Simulation summary

[PET-OMat-S (machine-learned potential)] chalcopyrite ZnGeAs2 (I-42d): lowest optical phonon at the zone centre (negative if imaginary) = 70.38 cm⁻¹
[DFT (PBE)] La1 Pt2 Zn1 (P4/mmm, tetragonal): lowest optical phonon at the zone centre (negative if imaginary) = 53.24 cm⁻¹
[PET-MAD-S 1.6+D3(BJ) (machine-learned potential)] Al2 B1 Ga1 N4 (Cm, monoclinic): lowest optical phonon at the zone centre (negative if imaginary) = 122.6 cm⁻¹
[PBE+D3(BJ)] cubic perovskite CsSnBr3: lowest optical phonon at the zone centre (negative if imaginary) = 16.67 cm⁻¹
[rigid-ion Morse (force field)] BaSrZrSnO6 (P42/m) (remark: doubtful): lowest optical phonon at the zone centre (negative if imaginary) = 51.60 cm⁻¹
[DFT-LDA] CuGaAl (Pmmm): lowest optical phonon at the zone centre (negative if imaginary) = 58.59 cm⁻¹
[PET-OMAD-S (machine-learned potential)] vacancy-ordered double perovskite Cs2HfI6: lowest optical phonon at the zone centre (negative if imaginary) = 14.92 cm⁻¹
[DFT (PBEsol)] delta-WN (P-6m2), at 16 GPa: lowest optical phonon at the zone centre (negative if imaginary) = 507.1 cm⁻¹
[DFT (PBEsol)] As3 Ga5 In1 Sb3 (Cm, monoclinic): lowest optical phonon at the zone centre (negative if imaginary) = 34.85 cm⁻¹
[PBE+D3(BJ)] CdI2-type PtSe2, (0001) in-plane biaxial strain of -3%: lowest optical phonon at the zone centre (negative if imaginary) = 166.4 cm⁻¹
[DFT (PBE)] B20 CoSi (P2_13, cubic): lowest optical phonon at the zone centre (negative if imaginary) = 189.6 cm⁻¹
[DFT-LDA] Ge3Si (P-6m2), +2% uniaxial strain along [0001], other dimensions held: lowest optical phonon at the zone centre (negative if imaginary) = 54.69 cm⁻¹